Calculated properties

According to PBEsol, a film with its surfaces parallel to the (0001) planes of niobium disilicide (~9 Å thick, outermost Nb replaced by Mo) has a mean distance to the nearest neighbour of 2.508 Å, a height between the outermost atoms of 6.602 Å and a distance from a replaced site to the nearest atom of the rest of the film of 2.437 Å.
At the PBEsol level, the (11-20) CdHgSTe surface in R3m, #160 (d<sub>slab</sub> = 8.7 Å) shows a mean distance to the nearest neighbour of 2.554 Å, a distance between the film's outermost nuclei of 7.475 Å and a shortest distance between two atoms of 2.464 Å.
According to PBE, the (001) surface of MoSBr in F-43m (10.1 Å film) has a mean distance to the nearest neighbour of 2.474 Å, a distance between the film's outermost nuclei of 7.885 Å and a shortest distance between two atoms of 2.311 Å.
According to r2SCAN, the (100) zirconia surface in C2/m, #12 (d<sub>slab</sub> = 12.6 Å) has a mean distance to the nearest neighbour of 2.003 Å, a distance between the film's outermost nuclei of 10.90 Å and a shortest distance between two atoms of 1.904 Å.